Computed values

| Crystal | Space group | System | Functional | Theoretical smallest direct gap [eV] |
|---|---|---|---|---|
| orthorhombic Hf2N2Se | Immm | - | optB86b-vdW | 1.945 |
| rhombohedral B7As3Sb4 | R3 | biaxially strained by -3.6% in the (0001) plane | HSEsol | 2.244 |
| monoclinic FrK2AgAu2Bi2 | C2/m | - | r2SCAN+SOC | 0.855 |
| tetragonal AgAuCdSiS4 | I-4 | - | r2SCAN0 | 2.682 |